First-principles data

formula; symmetry; theory; total magnetic moment per atom [μ_B/atom]
cesium monoantimonide; I4/mmm; r2SCAN+rVV10; 0.00
sodium calcium tantalum sulfide NaCaTaS4; Pnma; r2SCAN+rVV10; 0.00
Pt-Cd-In compound PtCdIn; P42/mmc; r²SCAN; 0.00
potassium sodium chloride K2NaCl3; P-3m1; r2SCAN+rVV10; 0.00